PdNbHf (P4/nmm) / DFT-PBEsol / electronic density of states near the Fermi level (within about 0.4 eV): 0.757 states/eV per atom
W₄TaMo (Cmmm) / DFT-r2SCAN / average volume per atom: 16.1 Å³ per atom